Calculated properties

| Formula | Symmetry | System | Theory | Result |
|---|---|---|---|---|
| hexagonal Lu$_3$O | P6$_3$/mcm | - | HSE06 | compression modulus 73 GPa |
| tetragonal AuBiOSe | P4/nmm | lattice fixed to that of AgBiOSe | PBEsol | mean density of states in a window of roughly ±0.2 eV centred on E$_F$ 0.079 states/eV per atom |